Computed values

1. GaAl$_{2}$N$_{2}$P (P3m1, No. 156), -1.5% axial strain in the [11-20] direction: SCAN electronic density of states near the Fermi level (within about 0.2 eV) 0.063 states/eV per atom
2. beta-SeO$_{2}$ (Pmc2$_{1}$, No. 26), +1.6% biaxial (001) strain at constant perpendicular cell length: r2SCAN+D3(BJ) (remark: without LO-TO splitting) highest optical phonon frequency at Γ 937 cm-1